According to Eliashberg theory (on r2SCAN's linear response, with PBEsol's spin-orbit correction), Y5SiTe5 [No. 12] has a μ₀H_c(0 K) of 0 mT.
According to Eliashberg theory (on r2SCAN's linear response, with PBEsol's spin-orbit correction), Ca2Pt3In [No. 166] (spin-orbit: if heavy) has a μ₀H_c(0 K) of 0 mT.
At the derived from Eliashberg theory (on r2SCAN's linear response, with PBEsol's spin-orbit correction) level, Nb12CdSb3 [No. 202] (spin-orbit: if heavy) shows a μ₀H_c(0 K) of 670 mT.
At the derived from Eliashberg theory (on r2SCAN's linear response, with PBEsol's spin-orbit correction) level, ScTe4 [No. 124] shows a μ₀H_c(0 K) of 15 mT.